Simulation summary

When V_Si close to the interface between nitrided SiO2 and the polar faces of 4H-SiC (3.2 Å into the 4H-SiC from interface 1, the Si face, (0001), of 4H-SiC against nitrided SiO2, at a site bonded to 4 C, Fermi level at the VBM of 4H-SiC, against Si) is calculated with r²SCAN (remark: one site in one model; the defect moves or rebonds away from this site; its rebonding leaves an atom further out short of a bond; not checked against measurements), the formation energy of the defect with charge q = +2 is 4.76 eV and the formation energy of the defect with charge q = +1 is 5.40 eV.